First-principles data

We ran Stillinger-Weber (force field) on Hg2SSe (P3m1, #156) ((0001) plane strained biaxially by +2.4%) (remark: without LO-TO splitting) and found that its highest-frequency Γ mode without LO–TO splitting is 330 1/cm.
When GeBiSbTe4 (I-4m2) is calculated with PET-OMat-S (machine-learned potential) (remark: without LO-TO splitting), the highest-frequency Γ mode without LO–TO splitting is 108 1/cm.
When Li2AuSn (F-43m) (on the lattice of Li2AuGe) is calculated with PBEsol (remark: without LO-TO splitting), the highest-frequency Γ mode without LO–TO splitting is 416 1/cm.
We ran PET-OMat-S (machine-learned potential) on Mg2SbCl (P3m1, #156) (remark: without LO-TO splitting) and found that its highest-frequency Γ mode without LO–TO splitting is 311 1/cm.
When SrAgAs (P63/mmc) (+2.4% uniaxial strain along [1-100], other dimensions held) is calculated with LDA (remark: doubtful: differences from other cells or methods may come from unequal k-meshes, smearings or other settings; without LO-TO splitting), the highest-frequency Γ mode without LO–TO splitting is 178 1/cm.
We ran PBE on B2 cobalt aluminide (+1% (001) biaxial strain, out-of-plane dimension fixed) (remark: without LO-TO splitting) and found that its highest-frequency Γ mode without LO–TO splitting is 316 1/cm.
When Al2B3As5 (R3m, #160) is calculated with PET-OMat-S (machine-learned potential) (remark: without LO-TO splitting), the highest-frequency Γ mode without LO–TO splitting is 664 1/cm.
We ran PBE on moncheite (platinum ditelluride) (-1.5% (10-10) biaxial strain, out-of-plane dimension fixed) (remark: without LO-TO splitting) and found that its highest-frequency Γ mode without LO–TO splitting is 168 1/cm.
When Al5NP4 (R3m) is calculated with MACE-MPA-0 (machine-learned potential) (remark: without LO-TO splitting), the highest-frequency Γ mode without LO–TO splitting is 667 1/cm.
When ScCu2InO4 (P-3m1, #164) is calculated with PBE (remark: without LO-TO splitting), the highest-frequency Γ mode without LO–TO splitting is 699 1/cm.
We ran CHGNet 0.3.0 (machine-learned potential) on AlB2-type TiB2 (P6/mmm) (at 12 GPa) (remark: without LO-TO splitting) and found that its highest-frequency Γ mode without LO–TO splitting is 636 1/cm.
We ran GFN1-xTB (tight binding) on Bi3SbSe6 (R-3m, #166) (remark: without LO-TO splitting) and found that its highest-frequency Γ mode without LO–TO splitting is 216 1/cm.
We ran PBE on LuCo2GeSi (I4mm) (remark: without LO-TO splitting) and found that its highest-frequency Γ mode without LO–TO splitting is 402 1/cm.
When YGaN2 (P-4m2) is calculated with PET-MAD-S 1.6 (machine-learned potential) (remark: without LO-TO splitting), the highest-frequency Γ mode without LO–TO splitting is 614 1/cm.
When CdZn3Te4 (Cm, #8) is calculated with PBEsol (remark: without LO-TO splitting), the highest-frequency Γ mode without LO–TO splitting is 181 1/cm.
We ran SevenNet-0 (machine-learned potential) on HfWTi2C4 (C2/m) (remark: without LO-TO splitting) and found that its highest-frequency Γ mode without LO–TO splitting is 662 1/cm.